{"formula": "cesium zinc aluminum sulfide CsZnAlS3", "sg": "Amm2, no. 38", "xc": "GGA-PBEsol", "D_calc [g cm⁻³]": 3.70}
{"formula": "LuRb3Ge3O9", "sg": "Pnma, no. 62", "xc": "r²SCAN", "D_calc [g cm⁻³]": 4.57, "atomization energy per atom [eV/atom]": 4.94}
{"formula": "AcTeSe", "sg": "P4/nmm", "xc": "r²SCAN", "D_calc [g cm⁻³]": 7.65, "energy relative to competing phases [meV atom⁻¹]": 14, "atomization energy per atom [eV/atom]": 4.65, "DOS at EF [per eV per atom]": 0.20}
{"formula": "magnesium aluminum boride Mg2AlB4", "sg": "Immm, no. 71", "xc": "r²SCAN", "D_calc [g cm⁻³]": 2.71, "energy relative to competing phases [meV atom⁻¹]": 153, "atomization energy per atom [eV/atom]": 4.54, "DOS at EF [per eV per atom]": 0.14}
{"formula": "scandium oxybromide", "sg": "Pmmn, no. 59", "xc": "r²SCAN", "D_calc [g cm⁻³]": 3.72, "energy relative to competing phases [meV atom⁻¹]": -38, "atomization energy per atom [eV/atom]": 5.79}
{"formula": "tungsten molybdenum sulfide WMoS4", "sg": "Pmm2, no. 25", "xc": "r²SCAN+D4", "D_calc [g cm⁻³]": 5.69, "energy relative to competing phases [meV atom⁻¹]": 19}
{"formula": "copper(II) gallate", "sg": "Cmmm, no. 65", "xc": "r²SCAN", "D_calc [g cm⁻³]": 6.46, "energy relative to competing phases [meV atom⁻¹]": 371, "atomization energy per atom [eV/atom]": 4.29, "DOS at EF [per eV per atom]": 0.09, "expt.": "CuGa2O4 (spinel, Fd-3m): density 6.17 g/cm³ (X-ray density)"}
{"formula": "lead vanadium sulfide PbVS2", "sg": "P63/mmc, no. 194", "xc": "r²SCAN", "D_calc [g cm⁻³]": 6.47, "energy relative to competing phases [meV atom⁻¹]": 113, "atomization energy per atom [eV/atom]": 4.23, "DOS at EF [per eV per atom]": 0.35}
{"formula": "WCd2S4Br2", "sg": "Cm, no. 8", "xc": "r²SCAN+rVV10", "D_calc [g cm⁻³]": 5.14, "energy relative to competing phases [meV atom⁻¹]": 194, "atomization energy per atom [eV/atom]": 3.56}
{"formula": "Zr2BI2", "sg": "P-3m1", "xc": "DFT-LDA", "D_calc [g cm⁻³]": 6.54, "DOS at EF [per eV per atom]": 0.30}
{"formula": "Ba2OS", "sg": "R-3m, no. 166", "xc": "r²SCAN+rVV10", "D_calc [g cm⁻³]": 5.11, "energy relative to competing phases [meV atom⁻¹]": 85, "atomization energy per atom [eV/atom]": 5.15}
{"formula": "Rb2Sb4O7", "sg": "P-1, no. 2", "xc": "r²SCAN", "D_calc [g cm⁻³]": 5.00, "energy relative to competing phases [meV atom⁻¹]": 132, "atomization energy per atom [eV/atom]": 3.86}